First-principles data

crystal	symmetry	system	functional	result
Hf2Ge0.25Ni0.75	I4/mcm	random alloy	DFT (r2SCAN)	mean nearest-neighbor Hf–Ge bond distance 2.79 Å; mean nearest-neighbor Hf–Ni bond distance 2.74 Å; average NN distance d(Ge–Ge) 2.85 Å; mean nearest-neighbor Ge–Ni bond distance 2.64 Å; average NN distance d(Ni–Ni) 2.57 Å
Dy1.5In0.5O3	Ia-3, no. 206	random solid solution	DFT (r2SCAN)	mean nearest-neighbor In–O bond distance 2.22 Å; mean nearest-neighbor Dy–O bond distance 2.28 Å
GdCr0.75V0.25O3	Pnma, no. 62	random solid solution	r²SCAN+U	mean nearest-neighbor V–O bond distance 2.01 Å; mean nearest-neighbor Cr–O bond distance 1.99 Å
BaSn0.25Nb0.75O3	Pm-3m, no. 221	random solid solution	DFT (r2SCAN)	mean nearest-neighbor Nb–O bond distance 2.05 Å; mean nearest-neighbor Sn–O bond distance 2.06 Å
Ti3Al0.25In0.75C	Pm-3m, no. 221	random solid solution	DFT (r2SCAN)	mean nearest-neighbor Ti–Al bond distance 2.94 Å; mean nearest-neighbor Ti–In bond distance 3.00 Å
Ir0.254Pd0.746	Fm-3m	random alloy	DFT (r2SCAN)	average NN distance d(Ir–Ir) 2.68 Å; mean nearest-neighbor Ir–Pd bond distance 2.75 Å; average NN distance d(Pd–Pd) 2.76 Å
Mo0.062Ga0.938P	F-43m, no. 216	random solid solution	DFT (r2SCAN)	mean nearest-neighbor Ga–P bond distance 2.36 Å; mean nearest-neighbor Mo–P bond distance 2.36 Å
La3NiRh3Ge4	Immm, no. 71	random solid solution	DFT (r2SCAN)	mean nearest-neighbor Ni–Ge bond distance 2.39 Å; mean nearest-neighbor Rh–Ge bond distance 2.49 Å
Zn0.257Cd0.743Te	F-43m, no. 216	random solid solution	r²SCAN+rVV10	mean nearest-neighbor Cd–Te bond distance 2.82 Å; mean nearest-neighbor Zn–Te bond distance 2.66 Å
Sc0.7Ti2.3InN	Pm-3m	random alloy	DFT (r2SCAN)	mean nearest-neighbor Sc–N bond distance 2.19 Å; mean nearest-neighbor Ti–N bond distance 2.11 Å
Al1.875Y0.125O3	R-3c	random alloy	DFT (r2SCAN)	mean nearest-neighbor Al–O bond distance 1.93 Å; mean nearest-neighbor Y–O bond distance 2.21 Å
W0.75V0.25	Im-3m	random alloy	DFT (r2SCAN)	average NN distance d(W–W) 2.71 Å; mean nearest-neighbor W–V bond distance 2.69 Å; average NN distance d(V–V) 2.69 Å